Calculated properties

Cu₂SrF₆ in C2/m, no. 12 by r2SCAN+U => mean atoms-in-molecules (AIM) charge on Sr 1.76 e, mean atoms-in-molecules (AIM) charge on Cu 1.44 e, mean atoms-in-molecules (AIM) charge on F -0.77 e
SrZrBr6 in C2/m by r2SCAN+rVV10 => effective mass of electrons at an angle of 3° to [101] 1.2 mₑ, electron effective mass along the b axis 1.9 mₑ, effective mass of electrons at an angle of 5° to [101̄] 6.9 mₑ
BeNpP in P6₃/mmc, no. 194 by r2SCAN => average Bader volume per Np atom 21.3 Å³, average Bader volume per Be atom 4.2 Å³, average Bader volume per P atom 24.4 Å³
Ga₃RhTi₂ in P6₃/mmc, no. 194 by r2SCAN (remark: metallic, and in good metals electrons carry most of the heat) => Pugh's ductility index (B/G) 2.21, longitudinal speed of sound 5.43 km/s, speed of sound (transverse waves) 2.88 km/s, vm 3.22 km/s, Debye temperature 386 K, κ_min 1.0 W/m-K
RbLi3(NO3)4 in R32 by r2SCAN => CBM effective mass 3.40 mₑ
Ir₂GaBiS₆ in P2₁/m, no. 11 by r2SCAN => band gap pressure coefficient 13.3 meV/GPa, calculated slope of Eg versus the natural logarithm of volume -0.76 eV, bulk modulus of elasticity 57.2 GPa
Ga₄Rh₄Ba₃ in I4̄3m, no. 217 by r2SCAN => mean atomic volume 22.4 Å3/atom
RuMoTi₆ in I4/mmm, no. 139 by r2SCAN => mean atoms-in-molecules (AIM) charge on Ti 0.57 e, mean atoms-in-molecules (AIM) charge on Mo -1.33 e, mean atoms-in-molecules (AIM) charge on Ru -2.07 e